First-principles data

formula & symmetry & method & density of states within about 0.4 eV of the Fermi level [states/eV per atom] \\
\hline
Mg14AlSn & P312 & LAK & 0.403 \\